{"formula": "U2SiO8·2H2O", "sg": "No. 70", "xc": "r2SCAN", "electronic contribution to the dielectric constant": 3.11, "ε_ion": 8.11, "real part of the refractive index": 1.76, "optical birefringence": 0.058, "reflectivity below the band gap": 0.076, "electronic polarizability α_e [Å³ per formula unit]": 21.4}
{"formula": "Rb3Cu2Cl7", "sg": "No. 68", "xc": "r2SCAN+rVV10", "Rb rms displacement from equilibrium along a, ⟨u_a²⟩^(1/2), at 298 K [Å]": 0.162, "rms vibrational amplitude of Rb in the b direction at 298 K [Å]": 0.135, "rms thermal displacement of Rb atoms parallel to c at 298 K [Å]": 0.162, "Cu rms displacement from equilibrium along a, ⟨u_a²⟩^(1/2), at 298 K [Å]": 0.131, "rms vibrational amplitude of Cu in the b direction at 298 K [Å]": 0.113, "rms thermal displacement of Cu atoms parallel to c at 298 K [Å]": 0.131}